Computed values

ZnCd$_{2}$Sn$_{3}$O$_{6}$ (space group No. 8) / DFT (PBE) / calculated band gap 0.88 eV
La$_{4}$N$_{2}$S$_{3}$ (space group No. 58) / HSE03 / calculated band gap 1.78 eV